Calculated properties

When an isolated Mo solute atom in MnPt (P4/mmm, #123) is calculated with r2SCAN (remark: it replaces Mn; with a chemical potential of -1.23 eV for the replaced atom), the E_sol relative to the pure solute element is 0.27 eV. We ran r²SCAN with HSE06 band edges on a H interstitial defect (H_i) in IrS2 (Pnma, #62) (in the growth that favours it most) and found that its formation energy (charge +1, Fermi level at VBM) is 0.28 eV and its formation energy (charge -1, Fermi level at VBM) is 1.82 eV. When a complex of a Sr atom occupying a Hf lattice site and a Si atom occupying a Hf lattice site (Sr_Hf–Si_Hf) in baddeleyite-type HfO2 is calculated with HSE06, the net magnetic moment of the defect with charge -2 is 0 μB. When a neutral Nb vacancy (V_Nb) in cation-ordered rock-salt Li3NbO4 (Nb-rich) is calculated with r2SCAN, the formation energy of the unrelaxed defect is 18.18 eV and the total magnetic moment change ΔM is 1 μB. When the (111) facet of NaCl-type GaTe (outermost layer Ga, subsurface Te) is calculated with r2SCAN, the work function Φ is 4.47 eV. When the (001) facet of AgInMg2Te4 (I-42m, #121) (outermost layer half a layer of Mg, subsurface 2 Te, from the bulk band edges) is calculated with HSE06, the electron affinity is 4.62 eV. We ran r²SCAN with HSE06 band edges on interstitial Te in Zn3TeS2 (Cc) and found that its no. of unpaired electrons for defect charge +2 is 0.00, its no. of unpaired electrons for defect charge +1 is 1 and its no. of unpaired electrons for defect charge 0 is 0.00. When Br6CaPa (C2/m, #12) is calculated with HSE06, the theoretical band gap of the monolayer is 3.27 eV. When a random mixed crystal of GdV0.625Ti0.375O3 (Pnma, #62) is calculated with r²SCAN+U, the mean magnitude of ms(Gd) inside atomic spheres is 6.82 μB, the mean magnitude of ms(V) inside atomic spheres is 1.83 μB and the mean magnitude of ms(Ti) inside atomic spheres is 0.12 μB. When diffusion of interstitial H in zinc-blende TeZn (+1 charge state) is calculated with HSE06 (remark: this method missed its lab check), the migration energy Em for 3D transport is 0.49 eV. When a neutral Cu vacancy (V_Cu) in Cu2InSc2 (P4/mbm, #127) (Cu-rich) is calculated with r2SCAN, the formation energy of the unrelaxed defect is 0.98 eV and the total magnetic moment change ΔM is 0.0 μB. We ran r²SCAN+U+rVV10 on MoO5P (P4/n, #85) and found that its magnetization M is 0.14 μB/atom.